We ran HSE06 hybrid DFT on a Si atom (bonded to 1 H at 1.80 Å and 3 C at 1.81 Å; bonded to the added H; 3.8 Å into the 4H-SiC from the interface at the Si face (0001) of 4H-SiC) at interstitial H (charge +1; 2.0 Å into the 4H-SiC from the interface at the Si face (0001) of 4H-SiC) in a stack of nitrided SiO2 film on the polar 4H-SiC surfaces (remark: one small model of the interface) and found that its ground-state intrinsic atomic orbital charge q_IAO of Si is 1.16 e.